Calculated properties

crystal	space group	theory	result
Sr2AgAu3Bi4	P-4m2	r2SCAN+rVV10	V_zz at the Sr nucleus 1.35 ×10²¹ V/m²; Sr quadrupolar asymmetry parameter η_Q 0.21; Sr NQCC (absolute value) 9.95 MHz; highest NQR transition frequency for Sr 1.65 MHz; V_zz at the Ag nucleus -3.19 ×10²¹ V/m²; Ag quadrupolar asymmetry parameter η_Q 0.00
iridium indium antimonide IrIn6Sb2	P-62m, no. 189	r2SCAN+rVV10	V_zz at the Sb nucleus -6.11 ×10²¹ V/m²; Sb quadrupolar asymmetry parameter η_Q 0.00; Sb NQCC (absolute value) 80.2 MHz; highest NQR transition frequency for Sb 24.1 MHz
GaSiAsSe	P3m1, no. 156	r2SCAN+rVV10	V_zz at the Ga nucleus -8.82 ×10²¹ V/m²; Ga quadrupolar asymmetry parameter η_Q 0.00; Ga NQCC (absolute value) 36.5 MHz; highest NQR transition frequency for Ga 18.2 MHz; V_zz at the Si nucleus -2.14 ×10²¹ V/m²; Si quadrupolar asymmetry parameter η_Q 0.00
potassium calcium neptunium oxide KCa2NpO6	R3, no. 146	DFT (r2SCAN)	V_zz at the K nucleus 2.17 ×10²¹ V/m²; K quadrupolar asymmetry parameter η_Q 0.00; K NQCC (absolute value) 3.16 MHz; highest NQR transition frequency for K 1.58 MHz; V_zz at the Np nucleus 9.40 ×10²¹ V/m²; Np quadrupolar asymmetry parameter η_Q 0.00
palladium copper boride Pd9Cu3B5	P-62m, no. 189	DFT (r2SCAN)	V_zz at the Cu nucleus -1.16 ×10²¹ V/m²; Cu quadrupolar asymmetry parameter η_Q 0.85; Cu NQCC (absolute value) 6.17 MHz; highest NQR transition frequency for Cu 3.44 MHz
iron gallium silicide Fe2GaSi	P4/mmm, no. 123	DFT (r2SCAN)	V_zz at the Fe nucleus 0.80 ×10²¹ V/m²; Fe quadrupolar asymmetry parameter η_Q 0.00; V_zz at the Ga nucleus 1.13 ×10²¹ V/m²; Ga quadrupolar asymmetry parameter η_Q 0.00; Ga NQCC (absolute value) 4.69 MHz; highest NQR transition frequency for Ga 2.34 MHz
iron cobalt nitride Fe6Co2N	I4/mmm, no. 139	DFT (r2SCAN)	V_zz at the Co nucleus 1.26 ×10²¹ V/m²; Co quadrupolar asymmetry parameter η_Q 0.00; Co NQCC (absolute value) 12.8 MHz; highest NQR transition frequency for Co 2.74 MHz; V_zz at the N nucleus -2.51 ×10²¹ V/m²; N quadrupolar asymmetry parameter η_Q 0.00
NiAlAtO6	P42nm, no. 102	r2SCAN+U	V_zz at the Ni nucleus -1.84 ×10²¹ V/m²; Ni quadrupolar asymmetry parameter η_Q 0.23; Ni NQCC (absolute value) 7.21 MHz; highest NQR transition frequency for Ni 3.64 MHz; V_zz at the Al nucleus -0.73 ×10²¹ V/m²; Al quadrupolar asymmetry parameter η_Q 0.08
silver gold fluoride AgAu2F12	P-1, no. 2	r2SCAN+rVV10	V_zz at the Ag nucleus -22.2 ×10²¹ V/m²; Ag quadrupolar asymmetry parameter η_Q 0.32
rubidium potassium copper arsenide Rb3K2CuAs2	R-3m, no. 166	r2SCAN+rVV10	V_zz at the K nucleus 0.90 ×10²¹ V/m²; K quadrupolar asymmetry parameter η_Q 0.00; K NQCC (absolute value) 1.32 MHz; highest NQR transition frequency for K 0.659 MHz; V_zz at the Cu nucleus -9.82 ×10²¹ V/m²; Cu quadrupolar asymmetry parameter η_Q 0.00
NiFeSnO4	Imma	r2SCAN+U	V_zz at the Sn nucleus 7.95 ×10²¹ V/m²; Sn quadrupolar asymmetry parameter η_Q 0.98
intermetallic YSc2Zn2	Cmcm, no. 63	DFT (r2SCAN)	V_zz at the Y nucleus 2.70 ×10²¹ V/m²; Y quadrupolar asymmetry parameter η_Q 0.30
FeMoO4F	C2/c, no. 15	r2SCAN+U	V_zz at the Fe nucleus 2.46 ×10²¹ V/m²; Fe quadrupolar asymmetry parameter η_Q 0.72; V_zz at the Mo nucleus -3.94 ×10²¹ V/m²; Mo quadrupolar asymmetry parameter η_Q 0.53; Mo NQCC (absolute value) 2.10 MHz; highest NQR transition frequency for Mo 0.600 MHz
terbium cobalt boride TbCo4B4	P42/nmc, no. 137	DFT (r2SCAN)	V_zz at the Co nucleus -2.19 ×10²¹ V/m²; Co quadrupolar asymmetry parameter η_Q 0.78; Co NQCC (absolute value) 22.2 MHz; highest NQR transition frequency for Co 4.45 MHz; V_zz at the B nucleus -0.58 ×10²¹ V/m²; B quadrupolar asymmetry parameter η_Q 0.32
intermetallic Ba6PtAg2	P21/c, no. 14	DFT (r2SCAN)	V_zz at the Ag nucleus -3.73 ×10²¹ V/m²; Ag quadrupolar asymmetry parameter η_Q 0.83
cubanite (CuFe2S3)	-	DFT (r2SCAN)	V_zz at the Cu nucleus 1.62 ×10²¹ V/m²; Cu quadrupolar asymmetry parameter η_Q 0.80; Cu NQCC (absolute value) 8.60 MHz; highest NQR transition frequency for Cu 4.74 MHz; V_zz at the Fe nucleus 5.96 ×10²¹ V/m²; Fe quadrupolar asymmetry parameter η_Q 0.26